First-principles data

*MoCl3 → *MoCl2 + *Cl on t-MoSi2(112) (tetragonal phase, Si-terminated) by harmonic transition-state theory on RPBE//rev-vdW-DF2 → lg(k_fwd/s⁻¹) at 200 °C 10.2, lg(k_fwd/s⁻¹) at 300 °C 10.6, lg(k_fwd/s⁻¹) at 400 °C 10.8, log10 of the backward rate constant in site⁻¹ s⁻¹ at 300 °C and unit coverages 5.0
Ta(HBr)(NH)Br3* → Ta(NH)Br3* + HBr* on TaN(10-11) (ε phase, N-term.) by harmonic transition-state theory on rev-vdW-DF2 (remark: this method missed its lab check on barriers) → lg(k_fwd/s⁻¹) at 200 °C 11.2, lg(k_fwd/s⁻¹) at 300 °C 11.4, lg(k_fwd/s⁻¹) at 400 °C 11.5, log10 of the backward rate constant in site⁻¹ s⁻¹ at 300 °C and unit coverages 2.5
splitting of surface-bound BF into adsorbed boron and fluorine atoms on Ir(111) by harmonic transition-state theory on r2SCAN+rVV10//rev-vdW-DF2 (remark: the same calculation in rev-vdW-DF2 missed its lab check on barriers) → lg(k_fwd/s⁻¹) at 200 °C -14.8, lg(k_fwd/s⁻¹) at 300 °C -10.0, lg(k_fwd/s⁻¹) at 400 °C -6.6, log10 of the backward rate constant in site⁻¹ s⁻¹ at 300 °C and unit coverages 8.1
CH3NH2* → CH2NH2* + H* on the Al-terminated RuAl(100) surface by harmonic transition-state theory on rev-vdW-DF2 (remark: this method missed its lab check on barriers; the program warned about an electronic state) → lg(k_fwd/s⁻¹) at 200 °C -1.7, lg(k_fwd/s⁻¹) at 300 °C 0.7, lg(k_fwd/s⁻¹) at 400 °C 2.5